| crystal | symmetry | case | theory | remark | solute–vacancy binding enthalpy at 0 K (positive when the pair is bound) [eV] |
|---|---|---|---|---|---|
| RuAl | Pm3̄m, cubic | vacancy-assisted Rh migration, substitutional on the Ru site, paired with V_Ru | RPBE on r²SCAN geometries | not checked against measurements | 0.05 |